According to PBE0-D3(BJ)//ωB97X-D3(BJ), gaseous AlOCl (name: chlorooxoaluminium) (remark: not checked against measurements) has a vertical ionization potential of 10.07 eV, an adiabatic ionization energy of 9.81 eV, a vertical electron affinity of 1.03 eV, an AEA of 1.78 eV and a VDE of the anion of 2.62 eV.
According to r2SCAN-D4//ωB97X-D3(BJ), gaseous Ir(chd) (name: (1,3-cyclohexadiene)iridium) (remark: not checked against measurements) has a vertical ionization potential of 6.37 eV, an adiabatic ionization energy of 6.17 eV, a vertical electron affinity of 0.56 eV, an AEA of 0.73 eV and a VDE of the anion of 0.81 eV.
According to ωB97M-V//ωB97X-D3(BJ), gaseous ZnMeI (name: iodo(methyl)zinc) has a vertical ionization potential of 9.42 eV.
According to CCSD(T)//ωB97X-D3(BJ), gaseous CoMe2 (name: dimethylcobalt) (remark: not checked against measurements; not a one-electron transition, so may not be a spectrum's first strong band) has a vertical ionization potential of 8.72 eV.